Computed values

Within PBEsol+DMFT, a (100)-oriented BaFe2Se4 surface (I4/m) (11.5-Å-thick slab) is found to have a largest lasting moment of a d shell in the paramagnet of 2.651 μB and a largest instantaneous moment of a d shell of 2.877 μB.
Within PBEsol+DMFT, neutral Vac_Cr in CrCo2Ge (Fm-3m) (cell size N_atoms = 32) is found to have a largest lasting moment of a d shell in the paramagnet of 2.917 μB and a largest instantaneous moment of a d shell of 3.283 μB.